the aqueous-phase scission of the Si–Si bond in SiF3-SiF3 (a molecular model of silicon) by HF (extra explicit waters: 3, etchant: 1 M, mechanism: associative) was studied in ωB97M-V/SMD//B3LYP-D4 (remark: this method missed its lab check; rough, as its top isn't a saddle), where its gas-phase electronic contribution to ΔG‡ at 25 °C equals 30.3 kJ/mol, its solvation part of ΔG_act (continuum model, T = 25 °C) equals 33.9 kJ/mol, its ΔZPE‡ at 25 °C equals -3.2 kJ/mol, its thermal enthalpy component of the free energy barrier at 25 °C equals 0.9 kJ/mol and its −TΔS‡ at 25 °C equals -2.3 kJ/mol.

Within ωB97M-V/SMD//B3LYP-D4, the SnF3-NHSn(OH)3 + HF/H3O⁺ reaction (aq, Sn–N cleavage, cluster model of oxidized Sn nitride surface) (reactants plus 3 explicit H2O, preformed etchant complex conc. 1 M, incoming group attaches to the metal first) (remark: this method missed its lab check; the metal has fewer neighbors than in many solids, so may react far more easily than its film; the metal may hold too few waters; ωB97M-V's barriers on metals are below measured ones; forms with a further bridge, which can be much lower, were left out) is found to have a gas-phase electronic contribution to ΔG‡ at 25 °C of 39.3 kJ/mol, a solvation part of ΔG_act (continuum model, T = 25 °C) of 60.0 kJ/mol, a ΔZPE‡ at 25 °C of -9.6 kJ/mol, a thermal enthalpy component of the free energy barrier at 25 °C of 2.3 kJ/mol and a −TΔS‡ at 25 °C of -3.9 kJ/mol.

Within ωB97M-V/SMD//B3LYP-D4, the aqueous cleavage of the Hf-N bond of Hf(NH2)3-NHHf(NH2)3 (a cluster model of a nitrogen-rich nitride of Hf) by F⁻ (3 additional explicit water molecules, 1 M etchant, pathway in which the metal first binds the incoming group) (remark: this method missed its lab check; another path, with a much lower barrier, may be taken instead; the metal has fewer neighbors than in many solids, so may react far more easily than its film; the metal may hold too few waters; ωB97M-V's barriers on metals are below measured ones; forms with a further bridge, which can be much lower, were left out) is found to have a gas-phase electronic contribution to ΔG‡ at 25 °C of 46.7 kJ/mol, a solvation part of ΔG_act (continuum model, T = 25 °C) of 10.0 kJ/mol, a ΔZPE‡ at 25 °C of -2.4 kJ/mol, a thermal enthalpy component of the free energy barrier at 25 °C of -0.9 kJ/mol and a −TΔS‡ at 25 °C of 2.5 kJ/mol.

Within ωB97M-V/SMD//B3LYP-D4, the reaction SiH2(SiH3)-SiH3 + H2O (Si-Si cleavage, aqueous, Si cluster model) (direct pathway with no adduct intermediate, in pure water, 6 extra water molecules treated explicitly) (remark: this method missed its lab check) is found to have a gas-phase electronic contribution to ΔG‡ at 25 °C of 188.0 kJ/mol, a solvation part of ΔG_act (continuum model, T = 25 °C) of -109.2 kJ/mol, a ΔZPE‡ at 25 °C of -2.5 kJ/mol, a thermal enthalpy component of the free energy barrier at 25 °C of 1.8 kJ/mol and a −TΔS‡ at 25 °C of 41.2 kJ/mol.

the aqueous cleavage of the Ta-O bond of TaO(OH)2-OTaO(OH)2 (a cluster model of Ta2O5) by HF2⁻ (1 further explicit water, etchant at 1 mol/L, a path on which the metal first binds the new group) was studied in ωB97M-V/SMD//B3LYP-D4 (remark: this method missed its lab check; the metal has fewer neighbors than in many solids, so may react far more easily than its film; the metal may hold too few waters; with so few waters the barrier may be far off; ωB97M-V's barriers on metals are below measured ones; forms with a further bridge, which can be much lower, were left out), where its gas-phase electronic contribution to ΔG‡ at 25 °C equals 83.9 kJ/mol, its solvation part of ΔG_act (continuum model, T = 25 °C) equals -24.9 kJ/mol, its ΔZPE‡ at 25 °C equals 1.1 kJ/mol, its thermal enthalpy component of the free energy barrier at 25 °C equals -1.8 kJ/mol and its −TΔS‡ at 25 °C equals 2.4 kJ/mol.

the attack of aqueous F⁻, accompanied by NH4⁺, that breaks the Si–Si bond of the Si cluster model Si(SiH3)3-SiH3 (3 additional explicit water molecules, 1 M preassociated etchant, direct pathway without adduct formation) was studied in ωB97M-V/SMD//B3LYP-D4 (remark: this method missed its lab check), where its gas-phase electronic contribution to ΔG‡ at 25 °C equals 36.0 kJ/mol, its solvation part of ΔG_act (continuum model, T = 25 °C) equals 60.3 kJ/mol, its ΔZPE‡ at 25 °C equals -15.5 kJ/mol, its thermal enthalpy component of the free energy barrier at 25 °C equals 3.9 kJ/mol and its −TΔS‡ at 25 °C equals 46.5 kJ/mol.

Within ωB97M-V/SMD//B3LYP-D4, the cleavage of the Si-P bond of Si(OH)3-PH2 by water in aqueous solution, with phosphorus-doped silicon represented by this cluster (associative pathway in pure water, 3 extra explicit H2O) (remark: this method missed its lab check) is found to have a gas-phase electronic contribution to ΔG‡ at 25 °C of 35.5 kJ/mol, a solvation part of ΔG_act (continuum model, T = 25 °C) of -8.0 kJ/mol, a ΔZPE‡ at 25 °C of 10.9 kJ/mol, a thermal enthalpy component of the free energy barrier at 25 °C of -5.0 kJ/mol and a −TΔS‡ at 25 °C of 53.5 kJ/mol.

Within ωB97M-V/SMD//B3LYP-D4, the aqueous oxidation of the Si-Sb bond of SiH2(OH)-SbH2 (a cluster model of antimony-doped silicon) by H2O2 with HF (concerted oxidation pathway, 3 extra explicit waters, 1 mol L⁻¹ pre-associated etchant) (remark: this method missed its lab check) is found to have a gas-phase electronic contribution to ΔG‡ at 25 °C of 17.1 kJ/mol, a solvation part of ΔG_act (continuum model, T = 25 °C) of 17.4 kJ/mol, a ΔZPE‡ at 25 °C of 3.5 kJ/mol, a thermal enthalpy component of the free energy barrier at 25 °C of -1.3 kJ/mol and a −TΔS‡ at 25 °C of 54.7 kJ/mol.

Within ωB97M-V/SMD//B3LYP-D4, the aqueous cleavage of the Si-Ge bond of Si(SiH3)2(OH)-GeH3 (a cluster model of SiGe) by HF2⁻ (3 further explicit waters, etchant at 1 mol/L, associative path) (remark: this method missed its lab check; ωB97M-V's barriers for Ge and SiGe are far above those from measured etch rates) is found to have a gas-phase electronic contribution to ΔG‡ at 25 °C of -105.9 kJ/mol, a solvation part of ΔG_act (continuum model, T = 25 °C) of 91.7 kJ/mol, a ΔZPE‡ at 25 °C of 6.7 kJ/mol, a thermal enthalpy component of the free energy barrier at 25 °C of -1.6 kJ/mol and a −TΔS‡ at 25 °C of 58.3 kJ/mol.

Ti-O bond breaking by H2O2(aq), without O-O scission, in TiO2 modeled as a Ti(OH)F2-OTi(OH)3 cluster (3 additional explicit water molecules, 1 M etchant, pathway in which the metal first binds the incoming group) was studied in ωB97M-V/SMD//B3LYP-D4 (remark: this method missed its lab check; the metal has fewer neighbors than in many solids, so may react far more easily than its film; the metal may hold too few waters; ωB97M-V's barriers on metals are below measured ones; forms with a further bridge, which can be much lower, were left out), where its gas-phase electronic contribution to ΔG‡ at 25 °C equals 53.8 kJ/mol, its solvation part of ΔG_act (continuum model, T = 25 °C) equals -12.9 kJ/mol, its ΔZPE‡ at 25 °C equals -1.6 kJ/mol, its thermal enthalpy component of the free energy barrier at 25 °C equals -0.2 kJ/mol and its −TΔS‡ at 25 °C equals -0.8 kJ/mol.

the acid-hydrolytic rupture of the Si–N linkage of Si(NH2)2(OH)-NHSiH3 (a molecular model of silicon nitride) by H3O⁺ in aqueous media (extra explicit waters: 4, etchant: 1 M, mechanism: associative) was studied in ωB97M-V/SMD//B3LYP-D4 (remark: this method missed its lab check; probably overstates the barrier, as another protonated group would leave first; ωB97M-V's Si-N barriers are far below those from measured etch rates), where its gas-phase electronic contribution to ΔG‡ at 25 °C equals 70.7 kJ/mol, its solvation part of ΔG_act (continuum model, T = 25 °C) equals -1.5 kJ/mol, its ΔZPE‡ at 25 °C equals -11.9 kJ/mol, its thermal enthalpy component of the free energy barrier at 25 °C equals -5.9 kJ/mol and its −TΔS‡ at 25 °C equals 12.9 kJ/mol.

Si–N bond cleavage by aqueous OH⁻ in the silicon nitride cluster model Si(OH)3-NHSiH3 (extra explicit waters: 2, etchant: 1 M, mechanism: associative) was studied in ωB97M-V/SMD//B3LYP-D4 (remark: this method missed its lab check; ωB97M-V's Si-N barriers are far below those from measured etch rates), where its gas-phase electronic contribution to ΔG‡ at 25 °C equals 40.3 kJ/mol, its solvation part of ΔG_act (continuum model, T = 25 °C) equals 11.1 kJ/mol, its ΔZPE‡ at 25 °C equals -4.5 kJ/mol, its thermal enthalpy component of the free energy barrier at 25 °C equals -5.1 kJ/mol and its −TΔS‡ at 25 °C equals 11.7 kJ/mol.